Q: What does RPBE ΔSCF on r2SCAN+rVV10 geometries give for an Al atom (bonded to C and 2 Cl, and to 2 Ru and Al of the surface) of intact adsorbed AlMeCl2 on bare RuAl(110) (coverage 1.00 per nm²) (remark: its lab check passed, but had no case like this; its calibration, in a metal, may not carry over; at best metastable, as a reacted form is lower)?
A: The core-level Al 2p3/2 binding energy (from the Fermi level, calibrated to one measured line) is 73.21 eV.